ScInS3 (space group Cmc21) was studied in Boltzmann equation in the hybrid HSE06+D3, where its ratio of largest to smallest principal lattice thermal conductivity at room temperature from the phonon Boltzmann equation at the HSE06 level equals 5.11, its relative coherence contribution to the lattice thermal conductivity at room temperature (BTE, HSE06) equals 2.28 %, its average phonon linewidth-to-frequency ratio at room temperature from the Boltzmann transport equation with HSE06 equals 1.65 %, its lattice thermal conductivity along the least conductive direction at room temperature (BTE, HSE06) equals 1.70 W/mK and its HSE06 lattice thermal conductivity κ_lat at room temperature, averaged over x, y and z equals 5.54 W/mK. Within Boltzmann equation in the hybrid HSE06, MgCoGe2O6 (space group C2/c) (remark: without scattering by spins) is found to have a ratio of largest to smallest principal lattice thermal conductivity at room temperature from the phonon Boltzmann equation at the HSE06 level of 1.82, a lattice thermal conductivity along the least conductive direction at room temperature (BTE, HSE06) of 7.28 W/mK and a HSE06 lattice thermal conductivity κ_lat at room temperature, averaged over x, y and z of 9.46 W/mK. Within Boltzmann equation in the hybrid HSE06, Cu₂GdO₄ (space group No. 15) (remark: without scattering by spins) is found to have a ratio of largest to smallest principal lattice thermal conductivity at room temperature from the phonon Boltzmann equation at the HSE06 level of 1.26, a lattice thermal conductivity along the least conductive direction at room temperature (BTE, HSE06) of 11.84 W/mK and a HSE06 lattice thermal conductivity κ_lat at room temperature, averaged over x, y and z of 13.85 W/mK. perovskite CrMn₂SbO₆ was studied in Boltzmann equation in the hybrid HSE06 (remark: without scattering by spins), where its ratio of largest to smallest principal lattice thermal conductivity at room temperature from the phonon Boltzmann equation at the HSE06 level equals 1.19, its smallest eigenvalue of the HSE06 κ_l tensor at room temperature equals 4.24 W/mK and its direction-averaged lattice thermal conductivity κ_lat at room temperature from the HSE06 phonon BTE equals 4.61 W/mK. Within Boltzmann equation in the hybrid HSE06, VScO₃ (space group No. 62) (remark: without scattering by spins) is found to have a ratio of largest to smallest principal lattice thermal conductivity at room temperature from the phonon Boltzmann equation at the HSE06 level of 1.30, a lattice thermal conductivity along the least conductive direction at room temperature (BTE, HSE06) of 4.12 W/mK, a direction-averaged lattice thermal conductivity κ_lat at room temperature from the HSE06 phonon BTE of 4.59 W/mK and a κ_l,avg (HSE06, T = 300 K, grain size 50 nm) of 3.4 W/mK. Within Boltzmann equation in the hybrid HSE06, NiMg₃O₄ (space group No. 221) (remark: without scattering by spins) is found to have a ratio of largest to smallest principal lattice thermal conductivity at room temperature from the phonon Boltzmann equation at the HSE06 level of 1.00 and a direction-averaged lattice thermal conductivity κ_lat at room temperature from the HSE06 phonon BTE of 37.68 W/mK. Within Boltzmann equation in the hybrid HSE06, rosiaite-type SrSb₂O₆ is found to have a ratio of largest to smallest principal lattice thermal conductivity at room temperature from the phonon Boltzmann equation at the HSE06 level of 2.70, a lattice thermal conductivity along the least conductive direction at room temperature (BTE, HSE06) of 5.03 W/mK, a mean relative phonon linewidth at room temperature (HSE06) of 0.9 % and a direction-averaged lattice thermal conductivity κ_lat at room temperature from the HSE06 phonon BTE of 10.75 W/mK. K2Fe4O7 (space group P-31m) was studied in Boltzmann equation in the hybrid HSE06 (remark: without scattering by spins), where its ratio of largest to smallest principal lattice thermal conductivity at room temperature from the phonon Boltzmann equation at the HSE06 level equals 1.29, its lattice thermal conductivity along the least conductive direction at room temperature (BTE, HSE06) equals 2.98 W/mK and its HSE06 lattice thermal conductivity κ_lat at room temperature, averaged over x, y and z equals 3.57 W/mK.